DFT results

Compound; Symmetry; Functional; Mean atomic volume [A^3/atom]
CoCu11; C2/m; PET-OMat-S (machine-learned potential); 12